formula, system, method, remark, result
single gallium adatom on suspended monolayer PtSe2 (1T polytype) without defects, "adsorbed state, relaxed", r2SCAN+rVV10, -, Bader charge of Ga 0.56 e; shortest Ga-Se distance 2.67 Å; shortest Ga-Pt distance 3.05 Å
hexagonal GaN, "Ga(i)–As(N) complex, charge +1, atom: Ga with 2 N at 1.96 to 1.97 Å, 3 Ga at 2.15 to 2.67 Å and 1 As at 2.43 Å, part of the defect", r2SCAN, -, Bader charge of Ga (ground state) 1.01 e; change in the Bader charge of Ga (from the perfect crystal) -0.60 e
"free-standing h-BN monolayer with one B vacancy, the 3 atoms bordering it swapped for O, plus one Ga adatom", "adsorbed state, relaxed", r2SCAN+rVV10, -, Bader charge of Ga 0.08 e; Hirshfeld moment of Ga 0.74 μB; net spin moment 1 μB; shortest Ga-O distance 2.63 Å
beta-Ga2O3, "V(O)–V(O) complex, charge 0, on the O site with 3 Ga at 1.84 to 1.94 Å, atom: Ga with 5 O at 1.89 to 2.03 Å, 2.1 Å from the defect", r2SCAN, the vacancy's electrons may be shared out unevenly, Bader charge of Ga (ground state) 1.88 e; change in the Bader charge of Ga (from the perfect crystal) -0.12 e